Task: estimate the EAM (force field) result for the FePd₂Ni₆ (010) surface (C2/m) (3.6-Å-thick slab).
Answer: surface energy 1.76 J/m²

Task: estimate the DFT-r2SCAN result for Nb₃Ni₅Sb₅ (C2).
Answer: lattice constant a 13.04 Å, lattice constant b 5.944 Å and lattice constant c 9.237 Å

Task: estimate the PET-MAD-S 1.6 (machine-learned potential) result for Zr₃InC (C2/m).
Answer: shear modulus (Hill average) 54.97 GPa, Young's modulus (Hill average) 140.6 GPa, Poisson's ratio (Hill average) 0.279, longitudinal speed of sound in a polycrystal 5.101 km/s, transverse speed of sound in a polycrystal 2.825 km/s and elastic Debye temperature 349.3 K

Q: What does DFT-HSE06 give for Cd3Zn2SSe4 (R3m)?
A: The formation energy is -0.79 eV per atom.